atomic nitrogen adsorbed on the clean (111) facet of Pt, adsorbate loading of 0.94 per nm² by rev-vdW-DF2 → shortest adsorbate–surface N–Pt distance 1.94 Å